At the r2SCAN meta-GGA level, Mg4ZnS5 [R-3m] shows an average electron effective mass of 0.38 m₀.
According to MS0, Sr3SeTe2 [P-3m1] has an average electron effective mass of 0.38 m₀.
At the TASK level, AuAlS2 [I-42d] shows an average electron effective mass of 0.25 m₀.
According to r2SCAN meta-GGA, Cs2HgGeCl6 [Fm-3m] has an average electron effective mass of 0.23 m₀.
According to r2SCAN meta-GGA, CsNaCdS2 [I-4m2] has an average electron effective mass of 0.28 m₀.
According to GGA-PBEsol, HgZn3Te2S2 [Cm] (remark: doubtful: the gap is so narrow that the bands may be inverted) has an average electron effective mass of 0.06 m₀.
According to mBJ, KN3 [R-3m] has an average electron effective mass of 1.84 m₀.
At the r2SCAN meta-GGA level, BaCaPtO3 [C2/m] (remark: doubtful) shows an average electron effective mass of 0.44 m₀.
At the r2SCAN meta-GGA level, Na4BaBi2 [R-3m] shows an average electron effective mass of 0.07 m₀.
According to GGA-PBEsol, NaCuC2 [P4/mmm] has an average electron effective mass of 0.34 m₀.
At the SCAN+rVV10 level, BaSrCdB2O6 [Cm] shows an average electron effective mass of 0.46 m₀.
According to r2SCAN meta-GGA, Hg2SiSe3S [P1] has an average electron effective mass of 0.17 m₀.